First-principles data

formula	symmetry	system	method	remark	enthalpy relative to the P4/mmm phase [meV/atom]
CoPd3	Pm-3m	at 4 GPa	WC	doubtful: it includes the strain energy of another functional's geometry	-68.13
Pb2ZrTiO6	P4/mmm	at 5 GPa, started as Cmmm	MACE-MPA-0 (machine-learned potential)	-	0.000